Simulation summary

HSE06 on r²SCAN+rVV10 geometries gives Al-doped polar orthorhombic HfO2 (Pca2₁) with Al on 6.25% of cation sites and charge-compensating vacancies on 1.56% of O sites (epitaxially strained to the (001) plane of the polar phase at -1% biaxial strain, in its own lowest-energy orientation, single Hf30Al2O63 SQS) (remark: not checked against measurements) a shift of the highest occupied level from its position in the polar Pca2_1 film, using anion alignment of 0.00 eV and a ΔEC relative to the polar Pca21 film (aligned at the anions) of 0.00 eV.